Computed values

crystal & system & method & remark & initial-state O 1s binding-energy shift (relative to its element's mean in the defect-free film) [eV] & initial-state O 1s binding-energy shift (relative to the same atom without the defect) [eV] \\
\hline
amorphous InGaZnO$_{4}$ quenched at 3 K/ps & O atom (bonded to 2 Ga and 1 Zn; to 1 In, 2 Ga and 1 Zn without the defect; 3.90 Å from the defect) at interstitial H (charge -1; as a hydroxyl; nearest metals Zn at 2.3 Å, Zn at 2.6 Å, Zn at 2.6 Å, In at 2.7 Å and Zn at 2.9 Å) & r²SCAN & not checked against measurements; a learned potential made the glass; metals trap two of the electrons, and in HSE06 such forms are almost never as stable as charge +1; includes a lasting rearrangement of the glass; without the cell's charged background, about 0.2 eV higher per unit of positive charge; with the core hole its sign may differ & 0.40 & 0.04 \\